Computed values

crystal & space group & functional & remark & E$_{mix}$ (ref. Cs$_2$Sn$_2$Cl$_5$I and Cs$_2$Sn$_2$Br$_5$I, both Amm2) [meV/atom] \\
\hline
ordered CsSnBrCl$_{1.5}$I$_{0.5}$ & Amm2, no. 38 & SevenNet-l3i5 (machine-learned potential) & doubtful: the cell and its end members may not have kept one structure & -2.980 \\
ordered CsSnBr$_{1.5}$ClI$_{0.5}$ & Amm2, no. 38 & DFT (r2SCAN) & doubtful: the cell and its end members may not have kept one structure & 3.702 \\